Crystal & Case & Functional & Remark & Adsorption energy, defined as E(adsorbate/surface) − E(surface) − E(free adsorbate) [eV] \\
\hline
1,2,4-triazole adsorbed on bare Co(0001) & coverage 1.19 per nm², intact & rev-vdW-DF2 & the same calculation in r2SCAN+rVV10 missed its lab check & -1.07 \\